Simulation summary

A C atom (bonded to 3 H and C) of intact adsorbed EtOH on hydroxylated monoclinic HfO2(-111), with 2.3 terminal OH and 2.3 bridging OH per nm² (coverage 0.76 per nm²) was studied in HSE06 ΔSCF on r2SCAN+rVV10 geometries (remark: not checked against measurements), where its core-level C 1s binding-energy shift (relative to C bonded to 3 H and C in gaseous EtOH) equals -0.36 eV. Within PBEsol ΔSCF on r2SCAN+rVV10 geometries, a C atom (in C6H15HfO3; bonded to H, O and 2 C; one of 2 alike) of the adsorbed product of the step O-Hf(OiPr)3* + H2O → O-Hf(OH)(OiPr)2* + iPrOH (earlier: Hf(OiPr)4 monomer binds at O-H and loses OiPr as iPrOH) on α-cristobalite SiO2(101) with 4.9 single silanols per nm² (coverage 0.61 per nm²) (remark: not checked against measurements; the product may have lower forms) is found to have a core-level C 1s binding-energy shift (relative to C bonded to H, O and 2 C in gaseous Hf(OiPr)4) of 0.21 eV.